ωB97M-V/SMD//B3LYP-D4 gives the first saddle point along the Si–N bond-breaking path for Si(OH)3-NHCH3 (SiCN cluster model) + H2O in the aqueous phase (3 further explicit waters, in pure water, associative path; at this point: Si-O forms and H transfer) a Si(central)–N(leaving) Wiberg index of 0.43, an IAO partial charge of the central Si of 1.83 e, an IAO charge q(N) of the leaving atom of -0.62 e and a Si-O WBO (bond being formed) of 0.36.
r2SCAN meta-GGA gives an O atom (bonded to 2 In and 2 Zn; 2.55 Å from the defect) at interstitial H (charge -1; as H on metal; nearest metals In at 1.8 Å, Zn at 2.0 Å, Zn at 2.4 Å, Zn at 2.5 Å and In at 3.2 Å) in a-InGaZnO4 (low density, 5.24 g/cc) (remark: such values missed their lab check; a learned potential made the glass; usually not the lowest form at this charge) an oxygen-17 quadrupolar coupling C_Q of 2.16 MHz and an EFG asymmetry parameter η of 0.80.
r2SCAN meta-GGA gives an In atom (neighbours O at 2.01, 2.07, 2.12, 2.25 and 2.29 Å; nearest metal Zn at 3.10 Å; 1.98 Å from the defect) at an O vacancy (charge +1; the missing O was bonded to 3 In and 1 Ga; nearest metals In at 1.9 Å, In at 2.0 Å, Ga at 2.4 Å, In at 2.8 Å and Zn at 3.3 Å) in amorphous mixed oxide of indium, gallium and zinc in the atomic proportions 2:1:1 (remark: a learned potential made the glass; it may ionize in a larger cell; this form is never the stable one in HSE06) a s-orbital spin population in the atom's PAW sphere of 0.009 electrons, a l = 1 projected spin population in the atom's PAW augmentation sphere of 0.012 electrons and a l = 2 spin population in the atom's PAW augmentation sphere of 0.007 electrons.
HSE06 on r²SCAN geometries gives an O atom (bonded to 1 Ga and 3 Zn; 3.11 Å from the defect) at an O vacancy holding one H (charge -1; as H on metal; the missing O was bonded to 2 Ga and 2 Zn; nearest metals Ga at 1.3 Å, Zn at 1.8 Å, Zn at 2.0 Å, Zn at 3.1 Å and Ga at 3.6 Å) in amorphous mixed oxide of indium, gallium and zinc in the atomic proportions 1:3:6 (remark: such values missed their lab check; a learned potential made the glass; metals trap two of the electrons, and in HSE06 such forms are almost never as stable as charge +1; includes a lasting rearrangement of the glass) an oxygen-17 quadrupolar coupling C_Q of 2.42 MHz.
r2SCAN meta-GGA predicts that a Si dangling bond (backed by three Si, a centre of the Pb family) near the interface of Si(001) with a nitrided SiO2 layer (1.0 Å into the Si from interface 1, total charge 0, reaction: Si• + H2 → Si-H + H) (remark: one path at one site in one model; the released atom ends up bonded, not free; the same calculation in HSE06 missed its lab check) has an energy of the initial state with respect to the neutral dangling bond plus free H2 of 0.78 eV, a transition-state energy relative to the isolated neutral dangling bond and gas-phase H2 of 1.01 eV, an energy change from the isolated neutral dangling bond and gaseous H2 to the final state of 0.75 eV and a reaction energy from isolated reactants to isolated products of 1.44 eV.
ωB97M-V//ωB97X-D3(BJ) gives the electron-attachment-induced cleavage of vapor-phase MnCl(CO)4 into neutral Mn(CO)4 and the atomic chlorine anion (remark: not checked against measurements; a ground state's spin is unsure) a minimum energy thermochemically required for the reaction at 0 K of 0.45 eV.
DFT-LDA predicts that wurtzite AlN with Zn on 4.17% of the cation sites and Ti on 4.17% of the cation sites (stress-free, one quasi-random Al44Zn2Ti2N48 cell, uniform polarization reversal through the layered hexagonal structure) (remark: not checked against measurements) has a polarization reversal barrier of 172.4 meV per formula unit, a ΔE(reversed − initial), same dopant site occupancy of 1.8 meV per formula unit and a c-axis spontaneous polarization, half the polarization change on switching of 134.4 μC cm⁻².
PBEsol + Boltzmann transport with electron-phonon scattering predicts that Li3Pb (Fm-3m) (remark: the same calculation in r2SCAN missed its lab check) has an electron-phonon resistivity ρe-ph at T = 295 K of 14.7 micro-ohm cm and a carrier mean free path of the electrons at 295 K, as the ρλ product over the electron-phonon resistivity of 8.58 nm.
harmonic transition-state theory on rev-vdW-DF2 gives bond scission in adsorbed SiH3Cl yielding SiH3* + Cl* on the Si/Ti-terminated (131) plane of the C54 polymorph of TiSi2 (Miller indices for a < b < c) (remark: this method missed its lab check on barriers; it probably has a faster way to split) a base-10 logarithm of the forward reaction rate constant in s⁻¹ at 200 °C of 10.6, a base-10 logarithm of the forward reaction rate constant in s⁻¹ at 300 °C of 11.0, a base-10 logarithm of the forward reaction rate constant in s⁻¹ at 400 °C of 11.2, a lg(k_rev/s⁻¹) at 300 °C, site-normalised, unit coverages of 1.1 and a log10 of the reactive sticking coefficient at 300 °C of 0.0.
rev-vdW-DF2//r²SCAN+rVV10 predicts that the reaction O(g) → O(surface) on H-passivated Si0.5Ge0.5(100)-2×1 (1 H/dimer atom) at an added O coverage of 0.8 atoms nm⁻² (periodic surface cell, 1.23 nm² in area) (remark: r2SCAN+rVV10 missed its lab check on metals; a rebuilt layer, which a real surface needn't reach; one random arrangement of the alloy) has an avg. reaction energy, zero to current coverage of -6.53 eV.
CCSD(T)//ωB97X-D3(BJ) gives the electron-attachment-induced cleavage of vapor-phase GaH(PH3) into neutral Ga(PH3) and the atomic hydrogen anion (remark: not checked against measurements) a minimum energy thermochemically required for the reaction at 0 K of 2.10 eV.
B2GP-PLYP-D3(BJ)//ωB97X-D3(BJ) gives gaseous Al(vinyl)Cl2 (name: dichloro(vinyl)aluminium) (remark: not checked against measurements) a VIE of 10.76 eV, an adiabatic IP of 9.83 eV, an EA_ad of 0.83 eV and an anion vertical detachment energy of 1.94 eV.
r²SCAN+rVV10 gives a 5-layer stack of WSe2 in AbA CaC BcB CaC AbA stacking (sites labeled bottom to top, uppercase for anions and lowercase for cations) (remark: not checked against measurements) an interlayer E_bind (per interface) of 21.88 meV Å⁻².
PBE0-D3(BJ)/SMD//B3LYP-D4 predicts that the Al–O bond-breaking reaction of the Al2O3 model cluster Al(OH)2(H2O)-OAl(OH)2(H2O) with HO2⁻ (O–O bond retained) in water (explicit solvation by 3 further H2O, 1 mol dm⁻³ etchant, mechanism in which the metal first coordinates the new ligand) (remark: this method missed its lab check; includes the metal's uptake of water; the metal may hold too few waters; forms with a further bridge, which can be much lower, were left out) has a ΔG(separated reactants → product complex) at 25 °C of -36.5 kJ/mol.
LC-ωPBE-D3(BJ)/SMD//B3LYP-D4 predicts that the NH3-facilitated splitting of the Si–N linkage of Si(NHSiH3)3-NH2 (a molecular model of silicon nitride) by water in aqueous media (3 extra explicit H2O, [etchant] = 1 M, associative pathway) (remark: this method missed its lab check) has a Gibbs free energy of association of the separated reactants into the reactant complex at 25 °C of 24.1 kJ/mol, a G(TS1) − G(separated reactants) for Si–O bond formation with H transfer at 25 °C of 62.9 kJ/mol, a free energy of intermediate 1 (adduct) at 25 °C with respect to the separated reactants of 59.9 kJ/mol, a relative Gibbs energy of TS2 (hydrogen transfer, 25 °C, separated reactants as zero) of 59.4 kJ/mol, a ΔG of the second intermediate vs. separated reactants (adduct, 25 °C) of 8.5 kJ/mol and a ΔG(separated reactants → product complex) at 25 °C of -25.6 kJ/mol.
HSE06 hybrid DFT predicts that near-interface oxygen vacancy in a-HfO2/a-InGa3Zn2O8 (z = 5.0 Å into a-InGa3Zn2O8 (z = 0 at interface 2), bonding neighbors: 2 Ga, 1 In) (remark: one site in one model; shallow levels aren't counted; a nearby site is lower; a lower state of another sort isn't counted; includes a wider rearrangement of the stack; a lower structure may be missing) has a stable defect charge from VBM to CBM of amorphous InGa3Zn2O8 of 2 e.
ωB97X-D3(BJ) predicts that gaseous ZrOCl2⁺ (doublet, cation of: dichlorooxozirconium) has a Hirshfeld charge on Zr of 1.15 e, a Hirshfeld charge on O of -0.12 e, a per-atom Cl Hirshfeld charge of -0.01 e, a Hirshfeld spin density on Zr of 0.02, a Hirshfeld spin density on O of 0.92 and a Hirshfeld spin on each Cl of 0.03.
rev-vdW-DF2//PBE0-D3(BJ) gives the gas-phase reaction HCN → CN + H a ΔH_298K of reaction of 526.4 kJ/mol.
DFT-LDA gives silicon-doped Hf0.5Zr0.5O2 in the polar Pca2_1 phase, Si on 6.25% of cation sites ((001) thin film, in-plane biaxial strain -2%, one Hf15Zr15Si2O64 quasirandom supercell, homogeneous ferroelectric switching with the path passing through the tetragonal polymorph) (remark: not checked against measurements) a polarization reversal barrier of 49.7 meV per formula unit, a ΔE(reversed − initial), same dopant site occupancy of 13.2 meV per formula unit and a c-axis spontaneous polarization, half the polarization change on switching of 53.1 μC cm⁻².
ωB97M-V//ωB97X-D3(BJ) predicts that the gas-phase dissociative ionization e⁻ + HfCpBr → HfCp + Br⁺ + 2 e⁻ (remark: not checked against measurements; a ground state's spin is unsure; spin-contaminated) has a minimum energy thermochemically required for the reaction at 0 K of 16.46 eV.
unimolecular rate theory on ωB97M-V//PBE0-D3(BJ) gives gaseous Sc(N(CH3)2)3 (N2 bath gas at 100 Pa, reactant at 10 Pa) (remark: this method missed its lab check on main-group rates; the vapour is mostly oligomers, which may decompose faster; faster routes may be missing) a log k upper limit (base 10, k in s⁻¹), total one-step unimolecular decomposition via the monomer, 100 °C of -18.3, a log k upper limit (base 10, k in s⁻¹), total one-step unimolecular decomposition via the monomer, 200 °C of -8.9, a log k upper limit (base 10, k in s⁻¹), total one-step unimolecular decomposition via the monomer, 300 °C of -2.8, a log k upper limit (base 10, k in s⁻¹), total one-step unimolecular decomposition via the monomer, 400 °C of 1.4 and a temperature at which an upper bound on the total one-step unimolecular decomposition rate by way of monomers reaches 0.01 s⁻¹ of 315 °C.
HSE06 hybrid DFT gives the W_Al defect in InAl7N8 (Cm) (ordered-alloy cell, site 4b, N coordination number 4, mean interatomic distance to these N atoms 1.90 Å) (remark: spin-orbit coupling matters here, and is left out; less sure for a partly filled d or f shell; the host's gap may be too narrow) a transition level ε(0/−) measured from the VBM of 4.39 eV and a transition level ε(0/−) measured down from the CBM of 0.16 eV.
GGA-PBEsol gives S atom adsorption on the (111) surface of Pt (Fm-3m) (step adsorption of S on unreconstructed Pt(557), A steps ({100} microfacets), 13.6 Å wide terraces, 1 S per 8.3 Å of step, binding to 2 Pt in the edge row and 2 at the bottom of the step) a vertical distance above the unrelaxed step edge of -0.18 Å, a signed horizontal distance from the ideal, unrelaxed step edge (downhill positive) of 1.55 Å and a shortest S-Pt interatomic distance of 2.31 Å.
r2SCAN meta-GGA predicts that As substituting for Si at the Σ7 (321)[-111] symmetric tilt grain boundary in diamond-cubic Si (substituting for Si 1.0 Å from the boundary plane, charge +1, one solute atom per 1.66 nm²) (remark: not checked against measurements; no finite-size charge correction) has a segregation energy ΔE_seg from a bulk Si substitutional site (negative if bound) of -0.16 eV.
PBE0-D3(BJ)//ωB97X-D3(BJ) predicts that the gas-phase ion-pair formation e⁻ + NbH2 → NbH⁺ + H⁻ + e⁻ (remark: not checked against measurements) has a minimum energy thermochemically required for the reaction at 0 K of 9.13 eV.
r2SCAN meta-GGA predicts that one Ru interstitial in FSG (SiOF) with 7% F (charge state q = -1, lowest-energy site per supercell, averaged over supercells) (remark: this method missed its lab check; the glass is a bond-switching model) has a dNN of Ru of 1.97 Å.
r2SCAN meta-GGA gives a Zn atom (bonded to 3 O and 1 H; to 4 O without the defect; 1.69 Å from the defect) at an O vacancy holding one H (charge -1; as H on metal; the missing O was bonded to 1 In and 3 Zn; nearest metals In at 1.9 Å, Zn at 1.9 Å, Zn at 2.3 Å, Zn at 2.4 Å and Zn at 3.6 Å) in amorphous In-Zn oxide (In:Zn = 1:2) (remark: not checked against measurements; a learned potential made the glass; it may ionize in a larger cell; metals trap two of the electrons, and in HSE06 such forms are almost never as stable as charge +1; without the cell's charged background, about 0.2 eV higher per unit of positive charge; with the core hole its sign may differ) an initial-state chemical shift of the Zn 1s binding energy from its mean in the defect-free film of 0.51 eV and a Zn 1s binding energy shift in the initial-state approximation, relative to the same atom without the defect of 0.46 eV.
PBEsol on r²SCAN geometries predicts that one impact of a neutral 25 eV He atom on clean W(100) (incident along the normal, on a line that passes 0.77 Å from W at the top and 1.23 Å from W 1.5 Å below the top, slab at 0 K, at the moment of the greatest force on the projectile) (remark: not checked against measurements; one trajectory, not a mean) has a system potential energy measured from that of the unperturbed target and the free projectile of 22.01 eV.
scalar-relativistic r²SCAN predicts that a single gas-phase pair of neutral Cr and Ag atoms (lowest electronic state found, classical scattering, repulsive part of the potential, Ag projectile on a stationary Cr target, lab-frame energy) (remark: not checked against measurements) has a nuclear stopping cross section at 307 eV of 552 eV Å², a nuclear stopping cross section at 922 eV of 1020 eV Å², a nuclear stopping cross section at 3075 eV of 1870 eV Å² and a nuclear stopping cross section at 9224 eV of 2970 eV Å².
r²SCAN+rVV10 predicts that Hf0.5Zr0.5O2:Dy (Pca2₁, 18.8% cation-site substitution, 4.69% of O sites vacant for charge balance) (σ = 0, single SQS configuration, Hf13Zr13Dy6O61) (remark: not checked against measurements; the polar phase is strongly distorted; a more distorted form of the stress-free polar phase is lower; uncertain, as one strain is very soft) has a Hill average of the bulk modulus, KH of 192 GPa and a modulus of rigidity (Hill average) of 77 GPa.
RPBE predicts that an isolated Cu adatom on Cu(100) with 0.25 ML O (remark: not checked against measurements; the added element's arrangement is assumed) has a hopping barrier along the easiest diffusion direction of 0.669 eV.
PBEsol with spin–orbit coupling + Boltzmann transport gives CsCl-type IrAl(110) + 1 adsorbed F atom per cell (surface cell area 101 Å²) (remark: the same calculation in r2SCAN missed its lab check on pure metals; a wider cell would probably scatter more) a 1 − p, with p the Fuchs specularity parameter (0 for specular reflection) of 0.208, a Δρ·d per surface, thick-film limit, averaged over current directions of 9.01 μΩ cm nm, a thickness-normalized surface resistivity contribution, Δρ·t per surface, thick film, [001] current direction of 2.35 μΩ cm nm, a thickness-normalized surface resistivity contribution, Δρ·t per surface, thick film, [1-10] current direction of 15.50 μΩ cm nm, a σ_diff per defect of 1.4 Å² and a resistivity-thickness product increment from surface defects, per unit areal density (1 nm⁻²), referenced to the clean surface of 0.61 μΩ cm nm.